MoLuN2 (R-3m, No. 166), on the lattice of ScMoN2 | WC | density of states N(E) averaged over approximately EF ± 0.2 eV 0.344 states/eV per atom | average electron speed at the Fermi level 5.169 10⁵ m/s